With HSE06@PBE, we obtain for a rock-salt magnesium sulphide(001) slab (10.4 Å slab) a theoretical band gap of 4.00 eV. Calculations on ordered Sn0.5Ge0.5S2 (space group P2/m, monoclinic) with PBE0@PBE yield a theoretical band gap of 2.28 eV.